First-principles data

According to r2SCAN, cubic TlMnCl3 has a ΔE_f of -1.5 eV/atom.

According to r2SCAN, LiGdW2O8 in I-4 has a ΔE_f of -2.7 eV/atom.